Computed values

## one added water molecule (whole or as two hydroxyls) in amorphous In-Ga-Zn oxide (In:Ga:Zn = 1:4:1), at a site beside a void where it rests at charge 0 as two hydroxyls, with O bonded to Ga at 1.84 Å, Zn at 2.09 Å, and O bonded to In at 2.21 Å, In at 2.26 Å, In at 2.44 Å
r²SCAN results
remark: a learned potential made the glass; not checked against measurements, and a related check on crystals missed; one site in one model
E(2 OH) − E(intact molecule): -0.85 eV

## defect complex of an oxygen vacancy and an added hydrogen atom near the a-Al₂O₃/a-In₃GaZn₂O₈ heterointerface, within non-crystalline In₃GaZn₂O₈, 0.6 Å from interface no. 2
HSE06 results
remark: one site in one model; the passivant doesn't stay bonded at the defect
net spin moment, q = +3: 0.00 Bohr magnetons
nearest-neighbour distance of the H atom (H–O), q = +3: 0.989 Å
IAO partial charge on H (charge state +3): 0.40 e

## the reaction H2O* → OH* + H* on Al-terminated γ-TiAl(110)
harmonic transition-state theory on r2SCAN+rVV10//rev-vdW-DF2 results
remark: the same calculation in rev-vdW-DF2 missed its lab check on barriers; the slab's lower magnetic state isn't used
log10 of the rate constant of the forward reaction in s⁻¹ at 200 °C: 9.2
log10 of the rate constant of the forward reaction in s⁻¹ at 300 °C: 9.6
log10 of the rate constant of the forward reaction in s⁻¹ at 400 °C: 9.9
log10 of the reverse rate constant in s⁻¹ at 300 °C, per site at unit coverages: -1.3
log10 of the probability of reaction per surface impingement from the gas at 300 °C: -0.2

## the gas-phase reaction AlH2(Me-amd) → AlH(Me-amd) + H, Me-amd: N,N'-dimethylacetamidinate
RPBE//PBE0-D3(BJ) results
remark: not checked against measurements
reaction enthalpy ΔrH at T = 298 K: 333.2 kJ mol⁻¹

## amorphous SiOCN with 11% H (modelled as Si40O40N18C10H14), reaction Si-C + HF → Si-F + H-C of one molecule with one Si-C bond, at one 1.84 Å bond picked for a low transition state, with the attacked Si bonded to 2 O, 1 N and 1 C, and the leaving C to 4 Si at angles of 96°, 103° and 119° to the bond
transition-state theory on r2SCAN+rVV10 results
remark: not checked against measurements; the glass is a bond-switching model; other bonds change too; the highest of 2 saddles; the H passes by way of another atom; a higher saddle may lie on the way; no tunnelling or back reaction
log10 of the frequency factor in s⁻¹ at 900 °C, zero-point term included: 11.5

## gaseous AlCl2(OCH2CF3)
PBE0-D3(BJ) results
d_Al-Cl (central atom-ligand bond): 2.085 Å
d_Al-O (central atom-ligand bond): 1.719 Å
central Al atomic charge from intrinsic atomic orbitals: 1.18 e
q(Al) of the central atom from Bader analysis: 2.48 e

## non-crystalline SiO₂ with 4.1 surface OH groups per square nanometer, reaction O-H* + Hf(OiPr)4 → O-Hf(OiPr)3* + iPrOH (Hf(OiPr)4 = tetraisopropoxohafnium) at a full inhibitor layer of acetic acid (bound by AcOH + OH* → C2H3O2* + H2O; 3.4 per nm²), less one molecule per cell,, cell footprint 1.45 nm², gas pressure set to 10 Pa
transition-state theory on optB88-vdW//r2SCAN+rVV10 results
remark: not checked against measurements; an unconfirmed saddle; one patch of a glass that a learned potential made; the separated products may be too high; the slab has a lower form; with estimated vibrations
log10 of the net rate per site in s⁻¹ at 150 °C, ignoring competing reactions: 4.1
log10 of the net rate per site in s⁻¹ at 250 °C, ignoring competing reactions: 4.1
log10 of the net rate per site in s⁻¹ at 350 °C, ignoring competing reactions: 4.0

## Re on Mo's site beside O on S's site in free-standing monolayer 2H-MoS2
HSE06 results
remark: such sites, shapes and spins missed their lab check
dNN(O–Re), q = -1: 2.03 Å
net atomic charge of O from Bader analysis, charge state -1: -1.07 e

## one N atom on free-standing graphene with a six-atom hole (one ring) whose 6 rim atoms are replaced by N
r2SCAN+rVV10 results
remark: r2SCAN+rVV10 missed the one such barrier measured; the atom falls into the opening, which then holds it; a hop in from further out wasn't calculated; leaving the opening costs more; changing places with one of the sheet's atoms may be far easier
energy barrier from its landing spot through the sheet to the opposite side: 0.00 eV

## oxygen vacancy near the a-Al₂O₃/a-InGa₃Zn₂O₈ interface, at a depth of 0.3 Å in amorphous InGa₃Zn₂O₈ from interface 1, with 1 Al, 1 Ga and 1 Zn nearest neighbors
TASK results
remark: one site in one model; the glass itself may hold the carrier; includes a wider rearrangement of the stack; not converged with the cell's size; a lower structure may be missing; the same calculation in HSE06 missed its lab check
(+2/0) charge transition level above the a-InGa₃Zn₂O₈ VBM: 1.86 eV

## the gas-phase reaction InH2(nPr) → InH + C3H8
PBE0-D3(BJ) results
remark: not checked against measurements
single-step enthalpy barrier at 298 K: 202.2 kJ mol⁻¹
one-step entropy change on activation at 298 K and 1 bar: -8 J/(mol K)

## clean Cu(111), reaction [C4H9S]* + HfCp(NMe2)3 → NMe2* + [C4H9S]Hf(C5H5)(NMe2)2 (HfCp(NMe2)3 = (cyclopentadienyl)tris(dimethylamido)hafnium) at a full inhibitor layer of butanethiol (bound by BuSH → C4H9S* + ½ H2; 6.1 per nm²), less one molecule per cell,, cell footprint 1.48 nm², gas pressure set to 10 Pa
transition-state theory on r2SCAN+rVV10 results
remark: not checked against measurements; a surface atom is drawn up, over an unknown barrier; an inhibitor lifts off the surface, over an unknown barrier; from a constrained structure, not a true saddle; with estimated vibrations
log₁₀ of the Arrhenius prefactor for the surface reaction starting from the adsorbed state, in s⁻¹, at 250 °C: 12.7
log10 of the rate constant from the adsorbed state in s⁻¹ at 250 °C: -20.7

## reaction Ru(chd)(CO)* → Ru(chd)* + CO* on Ru/Si-terminated CsCl-type RuSi(110), chd: 1,3-cyclohexadiene
optB88-vdW//rev-vdW-DF2 results
remark: the same calculation in rev-vdW-DF2 missed its lab check
activation energy from the adsorbed reactant: 0.58 eV

## Ru(0001), with a quarter layer of O in hcp hollows (2×2), Mo atom (bonded to 4 N, and to O and Ru of the surface) of intact adsorbed Mo(NMe2)4, coverage 0.99 per nm²
RPBE ΔSCF on r2SCAN+rVV10 geometries results
remark: not checked against measurements; partly dissociated, with a bond stretched by over 18%; less sure for a transition metal in a compound
core-level Mo 3d5/2 binding-energy shift (relative to Mo bonded to 4 N in gaseous Mo(NMe2)4, after adding the adsorbate-free surface's work function): 0.58 eV

## isolated Ru atom on Rh(111) precovered with 1/4 monolayer of C
PBEsol results
remark: the added element's arrangement is assumed
shortest adatom–C bond length at the saddle point of the hop with the lowest activation energy: 1.88 Å
adatom height at the transition state of the easiest hop, relative to the clean surface's outermost atom: 0.91 Å
Bader charge at the transition state for the most favourable hop: 0.45 e
magnitude of the adatom's Hirshfeld magnetic moment (spin only) at the easiest hop's transition state: 0.59 Bohr magnetons

## MgZn2-type ScRu₂, r2SCAN lattice parameters and atomic positions
r2SCAN + Boltzmann transport with a constant mean free path results
remark: this method missed its lab check; a component's sign depends on the scattering that is assumed; so anisotropic that a polycrystal's value can lie far from the mean
ordinary Hall coefficient R0 at 295 K in a weak field parallel to a (negative for electron-like carriers): 2.16 ×10⁻¹⁰ m³/C
normal Hall coefficient at 295 K in a weak magnetic field parallel to c (negative for n-type conduction): -1.23 ×10⁻¹⁰ m³/C
orientationally averaged weak-field ordinary Hall coefficient at 295 K: 1.03 ×10⁻¹⁰ m³/C

## cyclic fragment cyclo[CH₂CH₂CHCHCH] adsorbed on the θ-CuAl₂(001) surface with Al termination
RPBE//rev-vdW-DF2 results
remark: the same calculation in rev-vdW-DF2 missed its lab check
energy of formation from CH₄(g) and H₂(g): 5.47 eV

## thermal ALD of CoAl on Al/Co-terminated CoAl(110) from CoCp(CO)2, then Al(N(CH3)2)3, then H2, doses: 10 Pa for 2 s then 100 Pa for 10 s then 100 Pa for 10 s, with 5 s purges
a mean-field microkinetic model on rev-vdW-DF2 (worse than guessing on published processes) results
remark: this model missed its lab check; the model has no sink for the precursor's carbon, so any that stays limits growth; no growth of CoAl, with solid AlN favoured; that may be false, as this functional puts deposition too far uphill
net Al atom uptake per ALD cycle at 200 °C: 0.00 atoms/nm²
net Co atom uptake per ALD cycle at 200 °C: 0.00 atoms/nm²

## titanium monosilicide [Pnma], free-standing [100] NW (diameter 0.76 nm), 20-atom Ti₁₀Si₁₀ repeat unit, axial transport at 300 K
PBEsol on rescaled r2SCAN geometries results
remark: not checked against measurements; functionals differ widely on its moments; gapped, so only thermal carriers conduct and the value is very unsure
ballistic conductance Gb: 0.659 G₀
Sharvin conductance per unit area: 0.114 ×10¹⁵ S/m²
area-normalized ballistic conductance relative to bulk: 0.449
electrical conductivity normalized to the bulk value for the same constant relaxation time: 0.0998

## surface-hydroxylated α-Al₂O₃(0001) with bridge-bonded OH at an areal density of 15.3 nm⁻², band of the bend of OH bonded to two Al (the lower in wavenumber of 2 such; 5 modes per cell), cell covering 1.4 square nanometres
PBEsol results
remark: not checked against measurements; rough, from few k-points
sum of the two in-plane components of the infrared intensity per cell: 2900 km/mol

## gaseous Ni(CO)3(CNMe)⁻, doublet, anion of: tricarbonyl(methyl isocyanide)nickel
ωB97X-D3(BJ) results
remark: the ion is at best metastable
Hirshfeld spin pop. per CO ligand (max): 0.08
Hirshfeld spin population on the methyl isocyanide ligand: 0.71

## parallel heterobilayer of SnSe₂ on GaSe with AbbA BcA stacking, atomic planes listed from the bottom, A/B/C for anions, layers strained to share one in-plane unit cell
optB86b-vdW results
remark: not checked against measurements
electrostatic potential offset between vacuum plateaus (top minus bottom): -98.3 mV
interlayer shear mode frequency in the rigid-layer approximation: 13.9 cm^-1
wavenumber of the rigid-layer breathing mode: 26.1 cm^-1

## anatase TiO2 with 1 Si for Ti in 8 formula units, (101) film at +2% biaxial strain, space group Cm
LDA results
remark: not checked against measurements
total-energy difference (strained minus stress-free cell): 25.7 meV per formula unit
mean biaxial stress (negative if compressive): 6.2 GPa

## Al8 Mo3 [C2/m], interstitial Mo, one Al displaced off-site, unit-cell angle β = 101°
r²SCAN results
ΔV_rel, 220-site supercell: 25.8 Å3
nearest defect atom–Mo distance: 2.59 Å